DFT results

* hexagonal Fe6AlGe (P-6m2, #187): r2SCAN+rVV10 electronic density of states near the Fermi level (within about 0.4 eV) 0.572 states/eV per atom, spin polarization ratio near the Fermi energy -36.02 %, maximum local spin moment 2.643 Bohr magnetons
* tetragonal Sr2YTaO6 (strontium yttrium tantalate) (I4/m, #87): DFT-r2SCAN formation energy per atom -3.50 eV/atom
* BaTaRhO6 (P312), Cl substituting for O, 16.7% Cl: HISS (remark: doubtful) computed widest gap in the density of states around EF 2.770 eV
* Sc2Pd2Ge3 (Cmcm), (010) surface, 8.8 Å film: HSEsol (remark: doubtful: it includes the strain energy of another functional's geometry) surface energy σ 1.14 J/m²
* rhombohedral BaMg2As2O8 (R-3, #148), neutral O-site vacancy (4-fold site), 52-site supercell: DFT-r2SCAN average outward movement of the atoms coordinating the defect site -0.183 Å, largest displacement magnitude among host-lattice atoms 0.183 Å
* rhombohedral BaGdO3 (R-3c, #167), (10-10) facet, film 5.3 angstroms in thickness: DFT-PBEsol VBM depth below vacuum 4.60 eV
* monoclinic SrCaSn2Te4 (P2/m, #10), neutral Sn-site vacancy (site 1 of 2), 32-atom simulation cell, with respect to the elemental phases: DFT-HSE06 (remark: doubtful: it includes the strain energy of another functional's geometry) defect formation enthalpy ΔHf 1.85 eV
* tetragonal ScZn2Ga2 (I4/mmm, #139), Al on the Ga site, 1 out of 10: DFT-r2SCAN lattice parameter along the a axis 3.942 Å, c lattice constant 10.86 Å, average distance from the dopant site to its 5 nearest neighbors 2.479 Å, lattice volume change on a per-atom basis 0.313 %
* trigonal Mg6PtAg2 (P-3m1, #164), (10-10) facet, film 8.1 angstroms in thickness: DFT-r2SCAN (remark: doubtful: the cells may differ in a second way, such as a distortion that only some of them made, so their differences needn't come from the stated change) film thickness (nucleus to nucleus) 7.121 Å
* tetragonal Ta2Co (I4/mcm, #140), Mg on the Co site, 1 out of 8: PET-OMat-S (machine-learned potential) substitutional energy 3.07 eV
* monoclinic VSnSSe3 (Pm, #6): DFT (LDA) electronic density of states near the Fermi level (within about 0.2 eV) 0.559 states/eV per atom, spin polarization ratio near the Fermi energy 48.89 %, maximum local spin moment 0.803 Bohr magnetons
* BaLaMn2S5 (P4/mmm): r2SCAN+rVV10 (remark: not the ground state) electronic density of states near the Fermi level (within about 0.4 eV) 0.149 states/eV per atom, spin polarization ratio near the Fermi energy 95.84 %, maximum local spin moment 4.050 Bohr magnetons